DFT results

formula, space group, case, theory, remark, substitution energy [eV]
Ga7P5Sb2, Cm, "In_Ga (site 3 of 7), 1 in 21", r²SCAN, -, 0.10
RhGeTe, Pbca, "P substituting for Te, 1 in 8", HSE06, doubtful: it includes the strain energy of another functional's geometry, 1.29
wolframite-type InVO4, P2/c, "Zr substituting for In, 1 in 4", PBEsol, -, -5.22
La2Rh4ZnGe3, C222, "As_Ge (4-fold site), 1 in 9", PBEsol, -, -0.34
MgZrRhAl, F-43m, "Hg_Al, 1 in 8", PBEsol+D3(BJ)-ATM, -, 1.00
hexagonal delafossite ScCuO2, -, "Ir_Sc, 1 in 8", PET-OMAD-S (machine-learned potential), -, 8.18
TiCoSi, P-62m, "Nb_Ti, 1 in 9", HSE06, doubtful: it includes the strain energy of another functional's geometry, 0.48
ordered W0.75Mo0.25, C2/m, "Nb_Mo, 1 in 8", PBEsol, -, -0.35
Hf3ZrCN2, R3m, "O_N (next to 6 Hf), 1 in 8", HSE06, doubtful: it includes the strain energy of another functional's geometry, -1.26
NaHgPO4, Cmcm, "F_O (site 2 of 2), 1 in 16", r²SCAN, -, 0.13
monoclinic LaTaO4, P21/c, "Cd substituting for Ta, 1 in 4", HSE06, doubtful: the cell isn't fully relaxed, 12.83
YRhBC, P4/nmm, "N_C, 1 in 8", AM05, doubtful: it includes the strain energy of another functional's geometry, -3.00
Cu2ZnSiS4, Pmn21, "Pt substituting for Zn, 1 in 4", PET-OMat-S (machine-learned potential), -, 2.25
ordered Sr2Sb0.5As0.5, P4/mmm, "Y_Sr, 1 in 16", r²SCAN, -, 0.76
LiLa2FeO6, R-3, "Rh substituting for Fe, 1 in 4", r²SCAN, not the ground state, 2.59
C54 TiSi2, -, "Ce_Ti, 1 in 12", HSE06, doubtful: it includes the strain energy of another functional's geometry, 2.95
D03 Fe3Ge, -, "Mn_Ge, 1 in 8", optB88-vdW, doubtful: it includes the strain energy of another functional's geometry, 0.63
Sc4Ru7Ge6, Im-3m, "Ir_Ru (6-fold site), 1 in 14", r²SCAN, -, -0.72
CaLaBi6, P4/mmm, "In substituting for Bi (next to 8 Bi and 4 Ca), 1 in 24", LDA, doubtful: it includes the strain energy of another functional's geometry, 0.01
α-quartz GeO2, P3121, "Ir substituting for Ge, 1 in 9", HSE06, doubtful, 6.04
ScGaAlN3, P63mc, "O_N (next to 3 Al and 1 Sc), 1 in 18", r2SCAN+D3(BJ), -, -0.82
TiNi5Si, P4/mmm, "Co substituting for Ni (12-fold site), 1 in 20", MS-B86bl, doubtful: it includes the strain energy of another functional's geometry, 0.08
cubic Hf3N4, I-43d, "Mg substituting for Hf, 1 in 24", PBEsol, -, 4.38
alpha-SnO, P4/nmm, "Y substituting for Sn, 1 in 16", PBEsol, doubtful: it includes the strain energy of another functional's geometry, -3.46